Task: estimate the PBEsol+DMFT result for RhSn2 (I4/mcm).
Answer: largest local d moment surviving at long times in the paramagnet 0.061 Bohr magnetons, maximum instantaneous local moment of a d shell 1.155 Bohr magnetons and ratio of the quasiparticle effective mass to the band mass 1.059

Q: What does PBEsol+DMFT give for CrIr3 (Pm-3m) (-1.5% biaxial strain in the (110) plane)?
A: The largest local d moment surviving at long times in the paramagnet is 0.957 Bohr magnetons, the maximum instantaneous local moment of a d shell is 2.235 Bohr magnetons and the ratio of the quasiparticle effective mass to the band mass is 1.666.

Q: What does PBEsol+DMFT give for NbAl (P21/m)?
A: The largest local d moment surviving at long times in the paramagnet is 0.135 Bohr magnetons, the maximum instantaneous local moment of a d shell is 1.731 Bohr magnetons and the ratio of the quasiparticle effective mass to the band mass is 1.101.

Q: What does PBEsol+DMFT give for CaMo2O5 (P21/m) (-1.5% biaxial strain in the (100) plane)?
A: The largest local d moment surviving at long times in the paramagnet is 0.117 Bohr magnetons, the maximum instantaneous local moment of a d shell is 1.603 Bohr magnetons and the ratio of the quasiparticle effective mass to the band mass is 1.094.

Q: What does PBEsol+DMFT give for TiAlO3 (R-3) (-0.5% biaxial strain in the (0001) plane)?
A: The largest local d moment surviving at long times in the paramagnet is 0.609 Bohr magnetons, the maximum instantaneous local moment of a d shell is 1.362 Bohr magnetons and the ratio of the quasiparticle effective mass to the band mass is 2.127.

Task: estimate the PBEsol+DMFT result for CaRh3GaGe (P-6m2).
Answer: largest local d moment surviving at long times in the paramagnet 0.047 Bohr magnetons, maximum instantaneous local moment of a d shell 1.136 Bohr magnetons and ratio of the quasiparticle effective mass to the band mass 1.093

Q: What does PBEsol+DMFT give for TiPd2 (I4/mmm) (-3% uniaxial strain along [001])?
A: The largest local d moment surviving at long times in the paramagnet is 0.145 Bohr magnetons, the maximum instantaneous local moment of a d shell is 1.594 Bohr magnetons and the ratio of the quasiparticle effective mass to the band mass is 1.111.

Task: estimate the PBEsol+DMFT result for W2TiSiC4 (P3m1) (+1% biaxial strain in the (0001) plane).
Answer: largest local d moment surviving at long times in the paramagnet 0.069 Bohr magnetons, maximum instantaneous local moment of a d shell 1.476 Bohr magnetons and ratio of the quasiparticle effective mass to the band mass 1.019